Ar(110) [Fm$\bar{3}$m] on top of ZnTe(110) [F$\bar{4}$3m] | r2SCAN+rVV10 | work of separation: 0.0876 J/m² | shortest distance across: 3.31 Å | interface dipole: -0.228 eV
NdSe(100) [Fm$\bar{3}$m] on top of AcH$_2$(111) [Fm$\bar{3}$m] | r2SCAN+rVV10 | work of separation: 0.894 J/m² | shortest distance across: 2.43 Å | contact potential: 0.216 eV
YScO$_3$(100) [Pnma] on top of BaTiO$_3$(010) [Amm2], coincidence cell 2 | r2SCAN+rVV10 | work of separation: 2.54 J/m² | shortest distance across: 2.05 Å | interface dipole: 0.0473 eV
SrH$_2$(011) [Pnma] on top of Ba$_4$Ta$_2$O$_9$(10$\bar{1}$0) [P6$_3$/m] | r2SCAN+rVV10 | work of separation: 0.770 J/m² | shortest distance across: 2.52 Å | interface dipole: 1.82 eV
Cmcm InBr(010) on R-3m Bi2Te3(0001) | r2SCAN+rVV10 | work of separation: 0.268 J/m² | shortest distance across: 3.44 Å | interface dipole: -0.0907 eV
CaZnF$_4$(101) [I4$_1$/a] on top of B$_6$As(01$\bar{1}$2) [R$\bar{3}$m] | r2SCAN+rVV10 | work of separation: 2.33 J/m² | shortest distance across: 1.42 Å | interface dipole: -0.848 eV
In(001) [I4/mmm] on top of BaSnO$_3$(100) [Pm$\bar{3}$m] | r2SCAN+rVV10 (remark: this method failed a lab check: work of separation) | work of separation: 1.20 J/m²
P21/c ZrO2(11-1) on Pnnm CaBr2(100) | r2SCAN+rVV10 | work of separation: 0.595 J/m² | shortest distance across: 2.25 Å | interface dipole: -1.75 eV
NaBr(100) [Fm$\bar{3}$m] on top of KI(110) [Fm$\bar{3}$m] | r2SCAN+rVV10 | work of separation: 0.227 J/m² | shortest distance across: 3.15 Å | interface dipole: 0.228 eV
GaN(10$\bar{1}$0) [P6$_3$mc] on top of Sr$_3$SiO$_5$(110) [P4/ncc] | r2SCAN+rVV10 | work of separation: 1.19 J/m² | shortest distance across: 1.86 Å | interface dipole: 1.91 eV
P4/nmm BiOI(001) on P4/nmm LaOBr(001) | r2SCAN+rVV10 | work of separation: 0.321 J/m² | shortest distance across: 3.90 Å | interface dipole: -0.197 eV
SrTiO$_3$(110) [Pm$\bar{3}$m] on top of Mg$_2$Sn(110) [Fm$\bar{3}$m] | r2SCAN+rVV10 | work of separation: 1.51 J/m² | shortest distance across: 1.94 Å | interface dipole: -0.198 eV
Ir(001) bonded to In$_2$O$_3$(01$\bar{1}$2) (corundum type) | r2SCAN+rVV10 (remark: this method failed a lab check: a work of adhesion's change between two substrates) | work of separation: 2.26 J/m² | work of adhesion (at most twice the metal's surface energy): 2.26 J/m² | contact angle: 111 degrees
TaB$_2$(10$\bar{1}$2) [P6/mmm] on top of ZnF$_2$(100) [P4$_2$/mnm] | r2SCAN+rVV10 (remark: this method failed a lab check: work of separation) | work of separation: 1.59 J/m²
GeO$_2$(100) [P4$_2$/mnm] on top of Zn$_2$V$_2$O$_7$(110) [C2/m] | r2SCAN+rVV10 | work of separation: 0.965 J/m² | shortest distance across: 1.81 Å | interface dipole: 0.328 eV
SrGeO$_3$(11$\bar{1}$) [C2/c] on top of K$_2$S$_3$(010) [Cmc2$_1$] | r2SCAN+rVV10 | work of separation: 0.638 J/m² | shortest distance across: 2.52 Å | interface dipole: -0.174 eV